{"formula": "ZnSiO3", "sg": "C2/m", "case": "+3% uniaxial strain along [010], other dimensions held", "xc": "LDA", "remark": "doubtful", "hole effective mass (harmonic mean over directions) [m_0]": 1.780}
{"formula": "In2GaScN4", "sg": "I-4", "case": "+0.8% biaxial strain in the (100) plane", "xc": "PBEsol", "remark": "doubtful", "hole effective mass (harmonic mean over directions) [m_0]": 1.970}